1. wurtzite zinc oxide (P6$_3$mc, hexagonal), Mn$_\text{Zn}$, charge 0, spin 5/2, about C3v symmetry, nucleus: Zn with 4 O at 1.97 to 1.98 Å, 3.23 Å from the atom with the most spin, mean of 9 alike: r²SCAN on HSE06 geometries quadrupole coupling eQVzz/h of ⁶⁷Zn 1.97 MHz, net spin on the atom (in its Voronoi cell) 0.005 electrons